r2SCAN meta-GGA run on Ca1 Pd4 Sn2 Zn1 [R3̄m] finished: number of 4d electrons per palladium atom in filled states = 9.5, DOS-weighted average of E − E_F over occupied Pd 4d states = -3.29 eV, number of 3d electrons per zinc atom in filled states = 10, DOS-weighted average of E − E_F over occupied Zn 3d states = -7.55 eV, number of 5s electrons per tin atom in filled states = 1.5, DOS-weighted average of E − E_F over occupied Sn 5s states = -8.00 eV
r²SCAN+U run on Cr1 O6 V1 W1 [P3̄1c] finished: number of 3d electrons per chromium atom in filled states = 4.1, DOS-weighted average of E − E_VBM over occupied Cr 3d states = -3.06 eV, number of 3d electrons per vanadium atom in filled states = 3.0, DOS-weighted average of E − E_VBM over occupied V 3d states = -2.30 eV, number of 5d electrons per tungsten atom in filled states = 3.0, DOS-weighted average of E − E_VBM over occupied W 5d states = -6.09 eV
r2SCAN meta-GGA run on YNi2GeSi [I4mm] finished: number of 4p electrons per germanium atom in filled states = 3.1, DOS-weighted average of E − E_F over occupied Ge 4p states = -3.59 eV, number of 3p electrons per silicon atom in filled states = 3.1, DOS-weighted average of E − E_F over occupied Si 3p states = -3.71 eV
r²SCAN+rVV10 run on C₁₂H₁₂HgI₂N₂ [P1̄] finished: number of 2p electrons per carbon atom in filled states = 2.7, DOS-weighted average of E − E_VBM over occupied C 2p states = -5.09 eV, number of 5p electrons per iodine atom in filled states = 5.5, DOS-weighted average of E − E_VBM over occupied I 5p states = -0.91 eV
r2SCAN meta-GGA run on BaLaGa4 [Immm] finished: number of 5p electrons per barium atom in filled states = 5.9, DOS-weighted average of E − E_F over occupied Ba 5p states = -13.25 eV, number of 5d electrons per lanthanum atom in filled states = 1.9, DOS-weighted average of E − E_F over occupied La 5d states = -1.67 eV, number of 4f electrons per lanthanum atom in filled states = 0.1, DOS-weighted average of E − E_F over occupied La 4f states = -1.20 eV
r2SCAN meta-GGA run on Ca3 Mg2 Zn1 [Cmcm] finished: number of 3d electrons per zinc atom in filled states = 10, DOS-weighted average of E − E_F over occupied Zn 3d states = -7.19 eV
r2SCAN meta-GGA run on Al3 Ga1 Sc2 [Pmm2] finished: number of 3p electrons per aluminum atom in filled states = 2.3, DOS-weighted average of E − E_F over occupied Al 3p states = -3.31 eV
r²SCAN+rVV10 run on Hf1 In1 K1 Te3 [P2₁/m] finished: number of 5s electrons per tellurium atom in filled states = 1.7, DOS-weighted average of E − E_VBM over occupied Te 5s states = -11.27 eV, number of 5p electrons per tellurium atom in filled states = 4.6, DOS-weighted average of E − E_VBM over occupied Te 5p states = -2.83 eV
r2SCAN meta-GGA run on Zn4OF6 [P63mc] finished: number of 3d electrons per zinc atom in filled states = 9.9, DOS-weighted average of E − E_VBM over occupied Zn 3d states = -4.00 eV, number of 2p electrons per oxygen atom in filled states = 5.3, DOS-weighted average of E − E_VBM over occupied O 2p states = -2.02 eV, number of 2p electrons per fluorine atom in filled states = 5.8, DOS-weighted average of E − E_VBM over occupied F 2p states = -3.52 eV
r2SCAN meta-GGA run on Nb1 Sn1 Ti1 [P6₃/mmc] finished: number of 5p electrons per tin atom in filled states = 3.0, DOS-weighted average of E − E_F over occupied Sn 5p states = -3.39 eV
r2SCAN meta-GGA run on Ga4 In3 [I4/mmm] finished: number of 4p electrons per gallium atom in filled states = 1.8, DOS-weighted average of E − E_F over occupied Ga 4p states = -4.08 eV
r2SCAN meta-GGA run on Mg3ZrFe8 [R3m] finished: number of 4d electrons per zirconium atom in filled states = 3.4, DOS-weighted average of E − E_F over occupied Zr 4d states = -2.11 eV, number of 3d electrons per iron atom in filled states = 6.8, DOS-weighted average of E − E_F over occupied Fe 3d states = -2.36 eV
r²SCAN+rVV10 run on C7H19Cl2N3OPtS [Cc] finished: number of 3p electrons per chlorine atom in filled states = 5.5, DOS-weighted average of E − E_VBM over occupied Cl 3p states = -2.14 eV
r²SCAN+rVV10 run on C9H9BrO [P21/c] finished: number of 4p electrons per bromine atom in filled states = 5.1, DOS-weighted average of E − E_VBM over occupied Br 4p states = -1.70 eV
r2SCAN meta-GGA run on Ga1 Mn1 V4 [P4/mmm] finished: number of 3d electrons per vanadium atom in filled states = 4.0, DOS-weighted average of E − E_F over occupied V 3d states = -1.49 eV, number of 3d electrons per manganese atom in filled states = 5.7, DOS-weighted average of E − E_F over occupied Mn 3d states = -2.43 eV, number of 4s electrons per gallium atom in filled states = 1.2, DOS-weighted average of E − E_F over occupied Ga 4s states = -7.09 eV
r²SCAN+U run on MgTi3V5O16 [P1] finished: number of 3d electrons per titanium atom in filled states = 1.9, DOS-weighted average of E − E_VBM over occupied Ti 3d states = -4.95 eV, number of 3d electrons per vanadium atom in filled states = 3.0, DOS-weighted average of E − E_VBM over occupied V 3d states = -3.26 eV, number of 2p electrons per oxygen atom in filled states = 4.9, DOS-weighted average of E − E_VBM over occupied O 2p states = -4.28 eV
r2SCAN meta-GGA run on Cd2 H1 O5 P1 [P1̄] finished: number of 4d electrons per cadmium atom in filled states = 9.9, DOS-weighted average of E − E_VBM over occupied Cd 4d states = -6.17 eV, number of 1s electrons per hydrogen atom in filled states = 0.3, DOS-weighted average of E − E_VBM over occupied H 1s states = -5.54 eV, number of 3p electrons per phosphorus atom in filled states = 1.0, DOS-weighted average of E − E_VBM over occupied P 3p states = -4.88 eV
r2SCAN meta-GGA run on Au4 La1 [I4/mmm] finished: number of 5d electrons per lanthanum atom in filled states = 2.2, DOS-weighted average of E − E_F over occupied La 5d states = -3.14 eV, number of 4f electrons per lanthanum atom in filled states = 0.2, DOS-weighted average of E − E_F over occupied La 4f states = -2.77 eV, number of 5d electrons per gold atom in filled states = 9.7, DOS-weighted average of E − E_F over occupied Au 5d states = -4.39 eV
r2SCAN meta-GGA run on H1 K1 O3 Si1 [Cmce] finished: number of 3p electrons per potassium atom in filled states = 6.0, DOS-weighted average of E − E_VBM over occupied K 3p states = -11.10 eV, number of 1s electrons per hydrogen atom in filled states = 0.4, DOS-weighted average of E − E_VBM over occupied H 1s states = -6.34 eV, number of 3p electrons per silicon atom in filled states = 0.9, DOS-weighted average of E − E_VBM over occupied Si 3p states = -4.17 eV
r²SCAN+rVV10 run on Br3 K4 N2 [C2/c] finished: number of 3p electrons per potassium atom in filled states = 6.0, DOS-weighted average of E − E_VBM over occupied K 3p states = -15.41 eV, number of 2p electrons per nitrogen atom in filled states = 3.4, DOS-weighted average of E − E_VBM over occupied N 2p states = -6.93 eV, number of 4p electrons per bromine atom in filled states = 5.8, DOS-weighted average of E − E_VBM over occupied Br 4p states = -4.31 eV
r²SCAN+U run on Bi1 Cr1 O8 P2 [P3̄m1] finished: number of 3p electrons per phosphorus atom in filled states = 1.0, DOS-weighted average of E − E_VBM over occupied P 3p states = -5.51 eV, number of 2p electrons per oxygen atom in filled states = 5.0, DOS-weighted average of E − E_VBM over occupied O 2p states = -3.26 eV
r2SCAN meta-GGA run on Hf3 Ru1 Zn2 [P4/mmm] finished: number of 5d electrons per hafnium atom in filled states = 3.3, DOS-weighted average of E − E_F over occupied Hf 5d states = -2.42 eV, number of 4d electrons per ruthenium atom in filled states = 7.3, DOS-weighted average of E − E_F over occupied Ru 4d states = -3.10 eV, number of 3d electrons per zinc atom in filled states = 9.9, DOS-weighted average of E − E_F over occupied Zn 3d states = -7.52 eV
r2SCAN meta-GGA run on Ca1 Cu2 Zn4 [I4/mmm] finished: number of 3d electrons per copper atom in filled states = 9.8, DOS-weighted average of E − E_F over occupied Cu 3d states = -3.03 eV, number of 3d electrons per zinc atom in filled states = 10, DOS-weighted average of E − E_F over occupied Zn 3d states = -7.53 eV
r2SCAN meta-GGA run on Fr1 Ga1 O8 Se2 [C2/m] finished: number of 4s electrons per gallium atom in filled states = 0.5, DOS-weighted average of E − E_VBM over occupied Ga 4s states = -7.24 eV, number of 4p electrons per gallium atom in filled states = 0.8, DOS-weighted average of E − E_VBM over occupied Ga 4p states = -5.27 eV, number of 4p electrons per selenium atom in filled states = 1.4, DOS-weighted average of E − E_VBM over occupied Se 4p states = -5.33 eV